First-principles data

According to DFT (PBE), TiWSi2 (Pmc21) (-2% uniaxial strain along [001]) has a density of states N(E) averaged over approximately E_F ± 0.2 eV of 0.673 states/eV per atom. According to RPBE, Zn2MgO3 (C222) (remark: doubtful: it includes the strain energy of another functional's geometry) has a formation energy from the elements of -1.68 eV per atom.